Q: What does r2SCAN with half a core hole give for an O atom (neighbours Ga at 1.89 Å (which has 4 O), Ga at 1.90 Å (4 O), In at 2.15 Å (5 O)) in amorphous InGaZnO4 with a low mass density of 4.75 g cm⁻³ (pristine, quenched model 2, 1 eV broadening, energies calibrated against the measured ZnO peak) (remark: such values missed their lab check; a learned potential made the glass)?
A: The rising-edge energy at 0.25 Mb in the O K-edge absorption spectrum is 532.04 eV, the E_centroid (O K-edge XAS, 528–548 eV) is 538.80 eV, the E_peak (O K-edge XAS, peak 1 of 3) is 533.5 eV, the position of the 2nd of 3 oxygen K-edge absorption peaks is 536.2 eV and the hν at O K-edge XAS peak 3 of 3 is 538.4 eV.